tetragonal ordered Hg0.8Zn0.2Te (space group No. 119) by PBE → lowest optical phonon at the zone centre (negative if imaginary) 19.21 cm⁻¹
Cs4PBr (space group R-3m) by PET-OMat-S (machine-learned potential) → lowest optical phonon at the zone centre (negative if imaginary) 31.31 cm⁻¹
rhombohedral In3Al2P3As2 (space group No. 160) by PET-MAD-S 1.6 (machine-learned potential) → lowest optical phonon at the zone centre (negative if imaginary) 36.95 cm⁻¹
orthorhombic ordered PdSn0.5Ge0.5 (space group No. 31) by SevenNet-0 (machine-learned potential) → lowest optical phonon at the zone centre (negative if imaginary) 54.68 cm⁻¹
tetragonal AgBiOTe (space group No. 129) by SevenNet-l3i5 (machine-learned potential) → lowest optical phonon at the zone centre (negative if imaginary) 20.33 cm⁻¹
monoclinic Ti3CN2 (space group No. 12) by PBEsol → lowest optical phonon at the zone centre (negative if imaginary) 213.6 cm⁻¹
PtPdCu2 (space group C2/m) by SevenNet-l3i5 (machine-learned potential) → lowest optical phonon at the zone centre (negative if imaginary) 95.17 cm⁻¹
rhombohedral In5N2P3 (space group No. 160) by MACE-MPA-0 (machine-learned potential) → lowest optical phonon at the zone centre (negative if imaginary) 35.97 cm⁻¹
monoclinic Ta5Nb intermetallic (space group No. 10) by PET-OMAD-S (machine-learned potential) → lowest optical phonon at the zone centre (negative if imaginary) 58.01 cm⁻¹
monoclinic tantalum tin selenide TaSnSe4 (space group No. 10) by LDA → lowest optical phonon at the zone centre (negative if imaginary) -65.76 cm⁻¹
trigonal magnesium cadmium zinc sulfide MgCdZn2S4 (space group No. 156) by PET-MAD-S 1.6 (machine-learned potential) → lowest optical phonon at the zone centre (negative if imaginary) 40.06 cm⁻¹
tetragonal cobalt cadmium arsenide CoCdAs (space group No. 129) by MACE-MPA-0 (machine-learned potential) → lowest optical phonon at the zone centre (negative if imaginary) 68.34 cm⁻¹
orthorhombic ordered Hf0.5Ti0.5Si2 (space group No. 38) by PET-OMAD-S (machine-learned potential) → lowest optical phonon at the zone centre (negative if imaginary) 152.1 cm⁻¹
monoclinic yttrium scandium indium nitride YSc3In2N6 (space group No. 12) by PBEsol → lowest optical phonon at the zone centre (negative if imaginary) 130.7 cm⁻¹
Pt2STe (space group P21/m) by PET-OMAD-S (machine-learned potential) → lowest optical phonon at the zone centre (negative if imaginary) 67.28 cm⁻¹
WSiC2 (space group P63mc) by PBE → lowest optical phonon at the zone centre (negative if imaginary) 51.72 cm⁻¹